1. fluorine-terminated silicon (111) surface with one F on each topmost atom, recoil ejection of SiF from the surface, COM kick to SiF along the outward normal, 3 Si-Si bonds to slab, group's Si at depth 1.61 Å from topmost atom, A_cell = 1.15 nm², T = 0 K: RPBE on r2SCAN geometries (remark: the same calculation in r2SCAN missed its lab check on differences between elements' cohesive energies) frozen-atom removal energy (to take neutral SiF far away with every atom frozen) 5.19 eV